formula  symmetry  functional  average volume per atom [Å³ per atom]
InAlTe<sub>3</sub>  R3c, No. 161  DFT (LDA)  28.3
LiAuP<sub>2</sub>  C2/m, No. 12  DFT-r2SCAN  19.1